At the GGA-PBEsol level, tetragonal (P42/nmc) HfO2:Mg with Mg at a cation-site fraction of 3.12% and compensating V_O at an O-site fraction of 1.56% (epitaxial constraint: polar phase (111), biaxial strain -3%, orientation of lowest energy for this phase, 1 SQS, Hf31MgO63) (remark: the same calculation in r2SCAN+rVV10 missed its lab check; the tetragonal cell is distorted, and is tetragonal only on average) shows an energy relative to the polar orthorhombic Pca2_1 film of -22.6 meV per formula unit. According to r2SCAN ΔSCF on r2SCAN+rVV10 geometries, a surface Al atom (bonded to 3 N, and to O of the adsorbate; 0.1 Å below the adsorbate-free surface's top heavy atom) beside intact adsorbed acetylacetone (enol) on pristine AlN(10-10) (coverage = 1.08/nm2) (remark: its lab check passed, but had no case like this; at best metastable, as a reacted form is lower) has an Al 2p3/2 core-level shift with respect to the substrate line of 0.54 eV, an initial-state contribution to the Al 2p3/2 core-level shift relative to the substrate peak of 0.28 eV and a relaxation contribution to the Al 2p3/2 chemical shift with respect to the substrate peak of 0.26 eV. According to r²SCAN, polar o-ZrO2 with 3.12% of the cations replaced by Ca and 1.56% of the O sites left vacant as compensation ((001) layer under equibiaxial strain of -2%, one Zr31CaO63 special quasi-random cell, domain-wall-free switching through Pbcm with oxygen displaced across the cation layers) (remark: the same calculation in r2SCAN+rVV10 missed its lab check; real films switch at far lower fields) has an Ec,int from the path's maximum slope, forward direction of 16.4 MV/cm and an Ec (intrinsic, max. path slope, backward) of 17.6 MV/cm. According to RPBE//rev-vdW-DF2, cyclo[C(CH2CH3)CH2CHCHCHCH]* on Ru(10-11) (remark: the same calculation in rev-vdW-DF2 missed its lab check) has a ΔE_form (ref. CH4(g) and H2(g)) of 8.04 eV. At the HSE06 on r2SCAN geometries level, an O atom (bonded to 3 In and 1 Zn; 2.86 Å from the defect) at an O vacancy holding one H (charge -1; as H on metal; the missing O was bonded to 2 In and 2 Zn; nearest metals Zn at 1.8 Å, In at 2.1 Å, Zn at 2.1 Å, In at 2.4 Å and Ga at 3.3 Å) in a-InGaZnO4 model prepared by cooling at 270 K/ps (remark: such values missed their lab check; a learned potential made the glass; it may ionize in a larger cell; metals trap two of the electrons, and in HSE06 such forms are almost never as stable as charge +1) shows a ¹⁷O QCC (C_Q) of -1.61 MHz. According to optB88-vdW//r2SCAN+rVV10, the reaction [C6H6N]* + Hf(MeCp)2Me(OMe) → Me* + [C6H6N]Hf(MeCp)2(OMe) (Hf(MeCp)2Me(OMe) = methoxo(methyl)bis(methylcyclopentadienyl)hafnium) at a full inhibitor layer of aniline (bound by aniline + OH* → C6H6N* + H2O; 4.2 per nm²) on amorphous HfO2 with 6.7×10¹⁴ OH/cm² (1.19 nm² supercell) (remark: not checked against measurements; one patch of a glass that a learned potential made) has an adsorbed-product state energy with respect to the isolated reactants of -0.75 eV and a reaction energy to the fully separated products, referenced to the separated reactants of 0.48 eV. According to LAK on r2SCAN geometries, an O atom (bonded to 3 Ga at 1.81 to 1.95 Å) in a-GaZnO (Ga:Zn = 5:1) (pristine structure from quench run 2) (remark: such values missed their lab check; a learned potential made the glass) has a ¹⁷O QCC (C_Q) of 3.81 MHz. At the RPBE-D3//r2SCAN+rVV10 level, SiH2(NHtBu)2 adsorbed on Ge(100)-(2×1), with one Cl on each dimer atom (adsorbed as the whole molecule, 0.39 per square nanometre) (remark: not checked against measurements) shows a binding energy to the surface (negative if bound) of -0.47 eV. According to HSE, Mn incorporated on the Ga sublattice (Mn_Ga) in wurtzite gallium(III) nitride in P63mc, hexagonal (charge -1, spin 5/2, about C3v symmetry, nucleus: N with 3 Ga at 1.90 to 1.91 Å and 1 Mn at 2.08 Å, 2.08 Å from the atom with the most spin) has a ¹⁴N A-tensor eigenvalue of smallest magnitude of 0.88 MHz, a ¹⁴N A-tensor eigenvalue of intermediate magnitude of 0.88 MHz, a ¹⁴N HFC tensor principal value of greatest magnitude of 1.81 MHz and a core contribution to A_iso(¹⁴N) of -0.25 MHz. At the ωB97M-V//ωB97X-D3(BJ) level, the gas-phase dissociative ionization e⁻ + XeF → Xe⁺ + F + 2 e⁻ (remark: not checked against measurements) shows a thermochemical threshold at 0 K of 12.21 eV. According to transition-state theory on optB88-vdW//r2SCAN+rVV10, the reaction [C2H3O2]* + Hf(OiPr)4 → OiPr* + [C2H3O2]Hf(OiPr)3 (Hf(OiPr)4 = tetraisopropoxohafnium) at a full inhibitor layer of acetic acid (bound by AcOH + NH2* → C2H3O2* + NH3; 4.3 per nm²) on a-Si3N4 with 4.3 NH2/nm² and 4.3 NH/nm² (in-plane cell area 1.16 nm², pressure of the gas 10 Pa) (remark: not checked against measurements; crowded by its periodic images; its edge-sharing tetrahedra may be unusually reactive; one patch of a glass that a learned potential made; the slab has a lower form; with estimated vibrations) has a log10 of the net rate per site in s⁻¹ at 150 °C, ignoring competing reactions of -21.1, a log10 of the net rate per site in s⁻¹ at 250 °C, ignoring competing reactions of -18.4 and a log10 of the net rate per site in s⁻¹ at 350 °C, ignoring competing reactions of -16.5. According to rev-vdW-DF2, an antiparallel bilayer of ZrSe2 in AbC AcB stacking (sites lettered from the bottom, anions in capitals) (remark: not checked against measurements) has an E_VBM − E_vac (top side) of -5.657 eV and an EC − E_vac,top of -5.340 eV. According to r2SCAN ΔSCF on r2SCAN+rVV10 geometries, an N atom (in a molecule with no bond to the surface; bonded to 2 C and Si; one of 2 alike) of intact adsorbed SiH2(NEt2)2 on amorphous SiO2 with a surface Si-CH3 density of 4.1 nm⁻² (coverage = 0.69/nm2) (remark: its lab check passed, but had no case like this; one small patch, and a learned potential made the glass) has a N 1s core-level binding energy (CLBE, from the surface's pre-adsorption vacuum level, aligned to one measured peak) of 402.60 eV. According to r²SCAN, an O atom (neighbours Ga at 1.82 Å (which has 3 O), Zn at 1.91 Å (4 O), Zn at 1.92 Å (4 O); 2.76 Å from the defect) at an O vacancy (charge +1; the missing O was bonded to 2 Ga and 1 Zn; nearest metals Ga at 1.8 Å, Ga at 2.0 Å, Zn at 2.6 Å, Zn at 3.0 Å and Zn at 3.4 Å) in a-GaZnO (Ga:Zn = 1:5) (remark: not checked against measurements; a learned potential made the glass; this form is never the stable one in HSE06) has a ¹⁷O a_iso of -58.2 MHz, a smallest-magnitude principal component of the oxygen-17 hyperfine interaction of -43.7 MHz, a principal value of A(¹⁷O) with the second-largest magnitude of -44.2 MHz and a ¹⁷O HFC tensor principal value of greatest magnitude of -86.9 MHz. According to RPBE//rev-vdW-DF2, dissociation of adsorbed SiH2I into adsorbed SiHI and an adsorbed H atom on Ni-terminated δ-Ni2Si(100) (axes b < a < c) (remark: not checked against measurements; a pose with a barely broken bond is lower) has a ΔE_rxn (species adsorbed separately) of 0.22 eV. At the PBEsol on HSE06 geometries level, interstitial In in zinc-blende InP in F-43m (charge +2, spin 1/2, about Td symmetry, nucleus: P with 5 In at 2.62 to 2.69 Å, 2.62 Å from the atom with the most spin, mean of 4 alike) shows a local spin population from Voronoi analysis of 0.054 electrons. According to transition-state theory on r2SCAN+rVV10, the reaction [C5H14NSi]* + HfI4 → I* + [C5H14NSi]HfI3* at a full inhibitor layer of (dimethylamino)trimethylsilane (bound by SiMe3(NMe2) → SiC5H14N* + ½ H2; 2.0 per nm²) on bare W(110) (1.48 nm² cell, gas at 10 Pa) (remark: not checked against measurements; the top may be a constrained point on the way into the layer; with estimated vibrations) has a lg(A/s⁻¹) for the forward reaction of the adsorbed reactant, T = 250 °C of 12.9 and a log10 of the forward rate constant from the adsorbed state (s⁻¹) at 250 °C of 2.6. At the ωB97M-V/SMD//B3LYP-D4 with 12 explicit outer waters level, a molecule of C6H18N4 in an aqueous environment (singlet; ligand, in any protonation state: triethylenetetramine) shows an average total IAO charge on the outer-sphere water molecules of -0.44 e. At the HSE level, a Si dangling bond (Si₂O back-bonds) near the interface of SiO2 with Si0.75Ge0.25(001) strained to the Si lattice (0.7 Å into the Si0.75Ge0.25 from interface 2, total charge 0, reaction: Si-H + HF → Si-F + H2) (remark: one path at one site in one model; an end point may not be fully relaxed; not checked against measurements) shows an initial-state energy relative to the isolated neutral passivated site and gas-phase HF of 0.23 eV, a saddle-point energy measured from the neutral passivated site and a gas-phase HF molecule at infinite separation of 1.58 eV and a reaction energy from isolated reactants to isolated products of -0.88 eV. According to r2SCAN+rVV10, wurtzite GaN doped with 16.7% Gd on the cation sites ((0001) film, -2% epitaxial strain, one Ga40Gd8N48 SQS supercell) (remark: not checked against measurements) has a unit-cell edge length a of 3.224 Å and a cell length c of 5.349 Å. According to ωB97X-D3(BJ), the transition state for MoCl5 + HOSiH2OSiH2OH → Mo(OSiH2OSiH2OH)Cl4 + HCl in the gas phase (doublet path; second reactant: a molecular model of a pair of neighbouring silanols; surface modeled: silica) has a length of the forming H–Cl bond of 1.48 Å and a Mayer bond order of the developing hydrogen–chlorine bond of 0.59. At the r²SCAN level, migration of the Re_Nb–V_Nb pair in Nb (niobium metal) in Im-3m, cubic (path: the lowest for long-range travel) shows an E_mig of 1.91 eV. According to rev-vdW-DF2, a parallel bilayer of SnSe2 midway between AbC AbC and AbC BcA stacking (sites lettered from the bottom, anions in capitals) (remark: not checked against measurements; sensitive to the choice of valence shells) has an interlayer sliding energy measured from the AbC AbC registry of 36.92 meV per unit cell and an interlayer distance between facing atomic planes of 3.125 Å. At the ωB97M-V//PBE0-D3(BJ) level, the gas-phase reaction Pt(MeCp)Me3 + NH3 → PtMe3(NH2) + MeCpH (remark: not checked against measurements) shows a ΔH_rxn at 298 K of 171.1 kJ mol⁻¹, a reaction free energy at 298 K and 1 bar of 158 kJ mol⁻¹, a reaction free energy at 500 K and 1 bar of 149 kJ mol⁻¹ and a reaction free energy at 700 K and 1 bar of 139 kJ mol⁻¹. According to RPBE, substitutional Cl on the Ru sublattice at the Σ9 (221)/[1-10] STGB in CsCl-type RuAl (areal solute density 1/0.80 nm⁻²) (remark: not checked against measurements) has a free-surface minus interface segregation energy per solute atom (Rice-Wang, negative = embrittling), with the most stable site on either fracture surface of -4.32 eV. According to r²SCAN, an O atom (bonded to 3 In; 3.29 Å from the defect) at interstitial H (charge -1; as a hydroxyl; nearest metals Zn at 2.3 Å, In at 2.5 Å, In at 2.6 Å, In at 2.6 Å and In at 2.8 Å) in amorphous 4:1:1 indium-gallium-zinc oxide (remark: such values missed their lab check; a learned potential made the glass; it may ionize in a larger cell; metals trap two of the electrons, and in HSE06 such forms are almost never as stable as charge +1) has a ¹⁷O QCC (C_Q) of 4.45 MHz and a quadrupolar asymmetry of 0.39. At the PBE0-D3(BJ) on r2SCAN+rVV10 geometries level, one Ar atom in hydrogenated amorphous carbon (a-C:H, 36 at.% H, C96H54 cell) (most stable site in a single supercell, center 2.88 Å from the nearest unperturbed host atom, shortest guest–host distance d(Ar–H) = 2.89 Å) (remark: not checked against measurements; the glass is a bond-switching model) shows an energy of solution from the gas phase (negative if energetically favourable) of -0.27 eV. According to HSE, B2 rhodium aluminide in Pm-3m, cubic (DFT-r2SCAN optimised crystal structure) has an areal ballistic conductance for transport normal to the (001) plane of 0.437 ×10¹⁵ S/m², an areal ballistic conductance for transport normal to the (110) plane of 0.387 ×10¹⁵ S/m² and an areal ballistic conductance for transport normal to the (111) plane of 0.392 ×10¹⁵ S/m². At the r2SCAN+rVV10 level, polar o-ZrO2 with 6.25% of the cations replaced by Sb and 1.56% of the O sites left vacant as compensation (σ = 0, single SQS configuration, Zr30Sb2O63) (remark: not checked against measurements) shows an ε∞ (mean) of 5.18. At the PBE0-D3(BJ)//ωB97X-D3(BJ) level, the electron-induced fragmentation of a free W(NO) molecule into a singly charged tungsten cation, neutral NO and 2 outgoing electrons (remark: not checked against measurements; a ground state's spin is unsure) shows a thermochemical threshold at 0 K of 10.89 eV. At the GGA-PBEsol level, Zn/Nb co-doped rocksalt GaN with 16.7% Zn and 8.33% Nb on the cation sites (σ = 0, single SQS configuration, Ga36Zn8Nb4N48) (remark: the same calculation in r2SCAN+rVV10 missed its lab check) shows a total energy difference with respect to the wurtzite phase of 657.9 meV per formula unit. According to r2SCAN with HSE06 band edges, interstitial O in zinc-blende GeSi in F-43m (with the pure elements as reservoirs) (remark: a lower state may be missing; not checked against measurements) has a defect formation energy E^f for a mid-gap Fermi level of -1.98 eV and a favoured charge state with the Fermi energy at the middle of the band gap of 0.00 e.